Q: What does PET-MAD-S 1.6 (machine-learned potential) give for a (110)-oriented surface of Pb$_2$SSe (I4$_1$/amd) (8.5 Å film)?
A: The surface formation energy is 0.27 J/m².

Task: estimate the DFT (PBEsol) result for a (110)-oriented surface of SnZnRh (F$\bar{4}$3m) (10.7 Å film).
Answer: electron work function 4.46 eV